Relaxed structures from a DFT study of N on O's site near the interface of SiO2 on Si(001)

They can include metastable forms and reference structures, such as a clean host or a free molecule. Learned potentials proposed many of the starting structures, and made any amorphous part.

A periodic cell (H12NO171Si332, charge +1), relaxed in HSE06:
516
Lattice="12.1738 12.1738 0 -12.1738 12.1738 0 -0.3008 0.1299 29.8115" pbc="T T T"
O 0.971 8.29 0.028
O 5.983 6.031 0.126
Si -2.791 11.228 0.132
Si 9.355 11.265 0.15
O 5.967 18.281 0.14
O 0.943 20.613 0.059
O 3.813 13.558 0.249
Si -9.084 13.377 0.276
Si 2.468 8.927 0.383
Si 2.4 21.315 0.449
O -1.751 10.055 0.505
O -1.759 22.285 0.529
Si 4.479 5.529 0.607
Si -0.429 7.606 0.638
Si -5.041 10.539 0.648
Si 2.262 13.097 0.557
Si -4.703 6.619 0.688
Si 7.109 10.574 0.655
Si -6.816 14.041 0.697
Si 5.283 14.117 0.722
Si 4.466 17.796 0.658
Si -4.708 18.784 0.681
Si -0.451 19.894 0.663
Si -0.194 3.686 0.785
Si -0.258 16.086 0.765
Si -2.595 3.249 0.924
Si -2.599 15.455 0.923
O -2.29 12.455 1.038
O 9.865 12.478 1.071
N -10.216 12.831 1.401
Si 2.323 10.962 1.674
Si 3.518 7.312 1.813
Si 3.495 19.62 1.836
Si 7.188 8.582 1.943
Si -1.254 9.376 1.935
Si 6.093 12.257 1.947
Si -3.744 4.952 2.04
Si -0.033 5.747 1.964
Si -4.959 8.574 1.968
Si -9.946 11.12 1.957
Si -6.077 12.191 1.97
Si 1.116 14.601 1.974
Si -3.765 17.13 2.049
Si -0.07 18.063 1.988
Si -1.302 21.607 1.972
Si 1.093 2.121 2.09
Si -7.418 15.862 2.051
Si 4.803 15.95 2.078
Si -2.509 13.554 2.231
Si 9.614 13.553 2.276
Si 1.766 6.601 3.247
Si 5.312 7.986 3.24
Si 0.523 10.383 3.16
Si 4.16 11.544 3.152
Si 2.886 3.05 3.342
Si -6.844 8.002 3.265
Si -7.988 11.529 3.265
Si 2.919 15.313 3.331
Si 1.767 18.827 3.269
Si 0.436 22.547 3.307
Si -1.901 5.521 3.38
Si -3.119 9.067 3.351
Si 9.008 9.078 3.362
Si -4.367 12.847 3.45
Si -5.555 16.414 3.391
Si 6.646 16.448 3.411
Si -1.925 17.724 3.396
Si 7.765 12.84 3.476
Si -0.591 13.94 3.464
Si -0.675 1.714 3.569
Si 1.128 8.515 4.538
Si 5.97 6.145 4.629
Si -6.177 6.162 4.65
Si 4.738 9.783 4.63
Si -8.611 13.369 4.642
Si 3.54 13.383 4.566
Si 1.118 20.681 4.611
Si -1.309 3.672 4.732
Si 2.355 4.878 4.713
Si -7.393 9.76 4.696
Si -3.728 10.938 4.681
Si 8.417 10.942 4.703
Si -0.048 12.081 4.72
Si -1.295 15.843 4.696
Si 2.364 17.093 4.727
Si -2.505 7.309 4.763
Si -4.978 14.638 4.799
Si 7.187 14.651 4.806
Si -2.532 19.499 4.777
Si -0.097 24.242 4.848
Si 4.191 5.496 6.037
Si -0.646 7.952 6.022
Si 2.923 9.132 5.973
Si 6.569 10.345 6.028
Si 1.775 12.766 6.017
Si 5.317 13.996 6.032
Si 4.202 17.691 6.046
Si 2.931 21.311 6.013
Si 0.521 4.287 6.062
Si -4.365 6.717 6.061
Si -5.556 10.35 6.051
Si -1.91 11.543 6.051
Si 10.207 11.523 6.124
Si -10.402 12.764 6.071
Si -6.827 13.997 6.068
Si -3.111 15.238 6.078
Si 9.046 15.233 6.1
Si 0.52 16.473 6.05
Si -4.391 18.878 6.055
Si -0.673 20.117 6.059
Si 1.135 2.445 7.395
Si -3.754 4.892 7.427
Si -0.074 6.122 7.398
Si 3.558 7.328 7.374
Si -4.953 8.534 7.427
Si 7.187 8.531 7.41
Si -1.295 9.739 7.418
Si -9.819 10.944 7.417
Si 2.351 10.948 7.377
Si -6.18 12.176 7.407
Si 5.97 12.182 7.386
Si -2.507 13.391 7.395
Si 9.643 13.396 7.431
Si 1.138 14.615 7.363
Si -7.4 15.841 7.404
Si 4.766 15.838 7.389
Si -3.753 17.06 7.418
Si -0.082 18.284 7.411
Si 3.57 19.505 7.399
Si -1.316 21.896 7.462
Si 4.159 11.56 8.749
Si -4.343 12.801 8.746
Si -0.684 14.022 8.739
Si 2.946 15.239 8.741
Si -0.694 1.848 8.758
Si -1.907 5.509 8.752
Si 1.749 6.712 8.752
Si -6.78 7.922 8.777
Si 5.375 7.916 8.768
Si -3.122 9.128 8.783
Si 0.527 10.382 8.755
Si -8.001 11.559 8.767
Si 7.797 12.8 8.752
Si -9.222 15.242 8.755
Si -5.575 16.436 8.77
Si 6.589 16.433 8.764
Si -1.915 17.677 8.759
Si 1.747 18.882 8.758
Si -3.158 21.287 8.79
Si 0.518 22.55 8.779
Si -1.286 3.685 10.113
Si 2.365 4.89 10.118
Si -2.534 7.29 10.142
Si 1.119 8.538 10.089
Si -7.386 9.749 10.123
Si 4.775 9.751 10.111
Si -3.733 10.984 10.104
Si 8.42 10.981 10.103
Si -12.259 12.217 10.124
Si -0.079 12.217 10.11
Si -8.617 13.409 10.101
Si 3.551 13.408 10.092
Si -4.942 14.621 10.119
Si 7.217 14.624 10.122
Si -1.283 15.85 10.108
Si 2.365 17.056 10.116
Si -6.194 18.255 10.138
Si 5.983 18.252 10.139
Si -2.55 19.456 10.147
Si 1.117 20.704 10.1
Si 2.941 9.13 11.439
Si -6.785 14.011 11.447
Si 5.377 14.012 11.448
Si 2.944 21.298 11.44
Si -3.122 3.095 11.467
Si 0.559 4.268 11.474
Si 4.163 5.486 11.521
Si -4.36 6.664 11.508
Si -0.694 7.917 11.458
Si -5.562 10.387 11.46
Si 6.596 10.385 11.46
Si -1.912 11.618 11.455
Si 10.245 11.616 11.454
Si -10.437 12.828 11.483
Si 1.736 12.828 11.48
Si -3.114 15.266 11.468
Si 0.559 16.437 11.473
Si 4.162 17.656 11.519
Si -4.369 18.837 11.516
Si -0.705 20.087 11.459
Si -0.038 6.094 12.809
Si 3.525 7.341 12.848
Si -4.986 8.538 12.78
Si 7.179 8.54 12.782
Si -1.339 9.76 12.764
Si -9.85 10.95 12.756
Si 2.325 10.954 12.761
Si -6.178 12.216 12.821
Si 5.988 12.216 12.823
Si -2.49 13.464 12.818
Si 9.671 13.464 12.817
Si -7.373 15.804 12.845
Si 4.798 15.804 12.85
Si -0.041 18.264 12.805
Si 3.526 19.51 12.847
Si -1.35 21.933 12.761
Si 1.177 2.478 12.89
Si -3.733 4.854 12.92
Si 1.179 14.648 12.892
Si -3.734 17.025 12.918
Si -3.184 9.192 14.106
Si 8.98 9.195 14.106
Si 0.499 10.32 14.089
Si -8.041 11.547 14.109
Si 4.133 11.549 14.12
Si -4.344 12.918 14.148
Si 0.493 22.492 14.079
Si -0.687 1.897 14.206
Si -1.823 5.503 14.183
Si 1.733 6.692 14.243
Si -6.804 7.972 14.151
Si 5.366 7.974 14.157
Si 7.82 12.919 14.153
Si -0.681 14.073 14.216
Si -1.824 17.676 14.18
Si 1.73 18.862 14.238
Si -9.131 15.184 14.279
Si 3.044 15.18 14.285
Si -5.602 16.392 14.273
Si 6.57 16.392 14.278
Si -2.457 7.399 15.423
Si -3.801 11.062 15.415
Si 8.365 11.064 15.422
Si -0.099 12.149 15.42
Si -2.462 19.573 15.415
Si -0.105 24.321 15.408
Si -6.199 6.163 15.481
Si -7.407 9.781 15.522
Si 4.769 9.782 15.533
Si -6.202 18.333 15.478
Si 1.046 20.713 15.542
Si -1.253 3.707 15.634
Si 2.504 4.893 15.594
Si 1.053 8.54 15.552
Si -8.591 13.267 15.602
Si 3.589 13.266 15.618
Si -1.251 15.888 15.639
Si 2.502 17.065 15.592
Si -5.023 14.563 15.731
Si 7.143 14.562 15.743
Si -4.234 6.597 16.642
Si -4.235 18.765 16.635
Si -5.737 10.927 16.737
Si -1.896 11.427 16.712
Si 10.277 11.429 16.708
Si 2.835 9.348 16.811
Si -9.345 9.352 16.795
Si 6.435 10.927 16.756
Si -10.401 12.272 16.793
Si 1.781 12.27 16.806
Si -3.292 3.557 16.88
Si 0.687 4.317 16.92
Si -0.923 8.454 16.872
Si -3.291 15.73 16.881
Si 0.689 16.5 16.925
Si -0.929 20.627 16.863
Si 4.308 5.57 17.007
Si -6.638 13.214 16.953
Si 5.532 13.215 16.99
Si 4.304 17.748 17.003
O -3.888 5.068 17.109
O -3.889 17.239 17.108
O -1.441 9.946 17.237
O -1.442 22.122 17.23
O -9.853 10.817 17.297
O 2.323 10.812 17.311
O 0.402 5.764 17.605
O 0.434 17.951 17.616
H -7.379 16.515 17.701
H 4.79 16.524 17.706
O -4.328 7.633 17.9
H -2.147 12.306 17.884
H 10.033 12.309 17.88
O -4.328 19.804 17.888
O 3.088 8.416 18.147
O -5.294 10.166 18.133
O 6.877 10.158 18.149
O 3.074 20.596 18.132
O 1.071 3.337 18.166
O -10.9 12.933 18.193
O 1.294 12.936 18.207
O 1.056 15.511 18.169
O -2.965 3.113 18.423
O -0.826 7.835 18.378
O -2.968 15.282 18.423
O -0.839 20.005 18.367
Si 4.16 7.298 18.648
Si 4.149 19.483 18.634
Si -0.469 6.339 18.833
Si -5.147 8.694 18.79
Si 7.038 8.683 18.797
Si -0.463 18.517 18.83
O -6.635 8.087 18.936
Si 1.602 2.087 19.033
O -1.81 5.467 18.972
O 5.552 8.072 18.96
Si 1.606 14.272 19.039
O -1.786 17.618 18.951
Si -7.543 13.509 19.157
Si 4.615 13.521 19.204
O -8.959 14.344 19.223
O 3.216 14.384 19.232
Si -2.513 4.155 19.587
Si -2.499 16.32 19.584
O -7.805 12.009 19.758
O 4.301 12.039 19.817
O 3.734 6.714 20.126
O -6.496 14.302 20.109
O 3.726 18.917 20.119
O 0.395 6.325 20.176
O 7.864 8.844 20.173
O -4.357 8.864 20.183
O 5.658 14.281 20.184
O 0.377 18.524 20.187
O 0.795 1.994 20.434
O -3.768 4.656 20.442
O 0.807 14.168 20.443
O -3.742 16.851 20.44
O -1.416 3.414 20.474
H -10.005 10.998 20.539
O -1.413 15.572 20.476
H 2.094 11.077 20.631
O -6.069 17.95 20.804
O 6.087 17.951 20.802
Si -8.685 11.412 21.007
H 2.41 20.143 21.032
H 2.402 7.977 21.06
O 8.736 11.17 21.131
Si 3.438 11.435 21.075
O 10.609 13.055 21.144
O -4.118 13.678 21.057
O 8.025 13.667 21.145
Si -0.628 2.21 21.168
O -3.46 11.173 21.151
O -1.546 13.046 21.166
Si -0.614 14.381 21.182
Si 4.724 6.382 21.387
Si -5.584 14.221 21.438
Si 4.708 18.566 21.38
Si -4.904 4.95 21.523
Si -4.057 9.719 21.522
Si 8.124 9.723 21.505
Si 6.56 14.218 21.523
Si -4.884 17.123 21.52
Si 0.542 6.956 21.649
Si 0.531 19.187 21.645
O 1.699 8.075 21.706
O 4.172 10.132 21.685
O -7.943 10.163 21.716
Si -3.037 12.637 21.66
Si 9.138 12.626 21.679
O 1.71 20.284 21.675
O -0.846 7.642 22.076
O -8.821 12.611 22.094
O -5.446 15.705 22.061
O 6.706 15.721 22.098
O -0.844 19.913 22.056
O -7.146 7.733 22.211
O 5.04 7.74 22.188
O 6.704 9.855 22.246
O 3.358 12.568 22.232
O 4.05 5.248 22.319
O -5.442 9.814 22.336
O 4.008 17.436 22.291
O -2.972 9.03 22.473
O -6.283 13.258 22.543
O -3.007 21.227 22.521
O 0.833 5.704 22.629
Si -6.938 9.285 22.609
Si 5.227 9.3 22.561
O -0.398 2.675 22.701
O 5.865 13.289 22.661
O -0.366 14.867 22.706
O 0.798 17.951 22.65
O -4.396 5.841 22.775
O -4.388 17.998 22.789
Si -7.799 13.318 23.116
O -2.182 4.619 23.204
Si -1.792 8.251 23.213
Si 4.343 13.354 23.233
O -8.222 14.866 23.206
O 3.908 14.902 23.199
O -2.171 16.777 23.188
Si -1.793 20.458 23.223
O -3.127 12.748 23.275
O 9.097 12.689 23.299
Si -8.257 16.421 23.582
Si 3.884 16.457 23.57
Si -1.159 3.543 23.832
Si -1.136 15.724 23.84
Si -3.217 5.671 23.866
Si -3.187 17.839 23.857
O -2.459 7.071 24.108
O -2.425 19.239 24.089
Si 1.112 5.324 24.161
O -0.918 9.191 24.207
O -7.194 9.446 24.209
O 5.022 9.502 24.163
Si 1.097 17.554 24.173
O -0.919 21.377 24.24
O 2.495 4.525 24.281
O 2.47 16.741 24.275
O -7.864 12.509 24.528
O -0.837 12.463 24.452
O 11.344 12.508 24.567
Si -2.29 13.147 24.589
Si 9.87 13.153 24.629
O -2.074 2.571 24.741
O -0.053 4.332 24.707
O 4.251 12.681 24.71
O -2.038 14.734 24.743
O -0.066 16.559 24.718
O -7.099 16.719 24.681
O 5.05 16.776 24.653
O -10.454 12.027 24.904
O 1.163 6.676 25.028
O 4.936 7.112 25.033
O 1.717 12.008 25.011
O 1.19 18.903 25.045
O -3.774 5.117 25.271
O -3.709 17.291 25.278
O 4.736 19.293 25.252
Si 5.484 8.58 25.411
Si -6.78 8.569 25.507
O 7.103 8.586 25.595
Si 0.231 12.19 25.618
Si -9.029 12.317 25.621
O -5.158 8.526 25.673
Si -11.879 12.185 25.652
Si 5.031 5.707 25.801
Si -1.014 9.417 25.813
Si 3.105 12.322 25.794
O -3.049 12.641 25.905
O 9.08 12.676 25.934
Si 4.934 17.823 25.879
Si -0.974 21.593 25.851
O -2.601 9.429 26.096
O -2.551 21.669 26.164
O -0.277 10.79 26.289
O -0.179 22.947 26.316
Si 1.137 7.461 26.433
O 2.257 8.627 26.414
O -9.107 13.761 26.381
Si 1.144 19.605 26.492
O -0.302 8.183 26.599
Si -4.105 9.286 26.645
Si 8.099 9.314 26.646
O 0.32 13.516 26.586
O -0.297 20.338 26.635
O 2.244 20.795 26.565
O 0.503 1.292 26.69
Si -4.423 5.089 26.741
O 3.752 5.479 26.734
O -5.888 5.758 26.74
O -8.898 11.159 26.747
Si -4.37 17.276 26.74
O -5.822 17.973 26.709
O 4.819 8.99 26.834
O -4.692 10.785 26.829
O 3.36 11.062 26.772
O 2.911 13.614 26.759
O 3.694 17.378 26.792
O -7.399 9.122 26.908
O 7.479 10.793 26.86
Si 3.336 9.515 27.226
Si -3.846 12.113 27.184
Si 8.294 12.139 27.216
Si -10.371 14.313 27.213
O -4.705 15.769 27.205
O 7.464 15.754 27.223
O 1.81 3.754 27.3
Si -8.892 9.624 27.287
Si 1.554 14.133 27.48
O 1.445 6.361 27.601
O 1.422 18.43 27.591
Si 2.537 5.162 27.72
O -4.855 13.237 27.737
O 1.732 15.755 27.654
O -3.449 5.902 27.752
O 7.265 13.238 27.773
Si 2.481 17.203 27.828
O -3.402 18.067 27.773
O -4.006 20.653 28.026
O -3.987 8.5 28.052
O -2.835 11.73 28.386
O 9.327 11.777 28.408
Si -4.85 14.705 28.395
Si 7.283 14.709 28.43
Si -3.435 7.16 28.795
O 3.005 9.347 28.808
O -10.15 13.858 28.759
Si -3.427 19.344 28.799
O -9.231 9.613 28.881
O 1.272 13.409 28.904
H -0.058 4.027 29.191
O 3.184 5.126 29.21
H -6.142 10.461 29.225
H 6.03 10.488 29.221
O -6.261 14.749 29.233
H -0.176 16.435 29.161
O -1.903 7.39 29.333
O 5.896 14.796 29.275
O 3.151 17.384 29.295
O -3.604 14.985 29.367
O 8.563 14.957 29.378
O -1.91 19.635 29.352
